formula & symmetry & system & method & result \\
\hline
Sc6NiGa2 & P-62m & - & HSE06 & average DOS within approximately ±0.4 eV of the Fermi level 0.596 states/eV per atom; spin polarization ratio near the Fermi energy 34.77 %; highest spin magnetic moment among all atomic sites 0.351 Bohr magnetons \\
HfTa2Al2 & - & (100) film, about 11 Å thick (on the ordered crystal's own axes) & HSE06 & theoretical VBM–CBM gap 0.0 eV \\